When La6InGe2 (P-62m) is calculated with DFT (PBEsol), the density of states within about 0.4 eV of the Fermi level is 1.082 states/eV per atom.

When Sn3SiGe (Imm2) is calculated with r2SCAN meta-GGA, the density of states within about 0.4 eV of the Fermi level is 0.076 states/eV per atom and the energy of mixing from Sn3Si2 and Sn3Ge2 in the Imm2 structure is 1.744 meV/atom.